DFT results

Within r2SCAN, BaCdPF in P4/nmm is found to have a formation energy of -2.0 eV per atom. Within r2SCAN, Ba3CaN2F2 in Cm is found to have a formation energy of -2.0 eV per atom. the Sr-Au compound Sr3Au8 in No. 71 was studied in r2SCAN, where its formation energy equals -0.7 eV per atom. Sc5SiTe5 in No. 12 was studied in r²SCAN+rVV10, where its formation energy equals -1.3 eV per atom.